Simulation summary

formula & case & method & remark & distance of the departing oxygen atom from the attacked calcium atom [Å] & d(Ca–O) between the attacked atom and the O from the molecule [Å] & d(O_molecule–H_transferred) [Å] & O(leaving)–H(transferred) distance [Å] \\
\hline
CaMgSi2O6 in non-crystalline form & reaction Ca-O + H2O → Ca-OH + H-O of one molecule with one Ca-O bond, at one 2.45 Å bond picked for a low transition state and for a low product, with the attacked Ca bonded to 5 O, and the leaving O to 1 Si, 1 Mg and 1 Ca at angles of 98° and 137° to the bond, in the product & r2SCAN+rVV10 & a learned potential made the glass; other bonds change too & 3.27 & 2.24 & 3.03 & 0.98 \\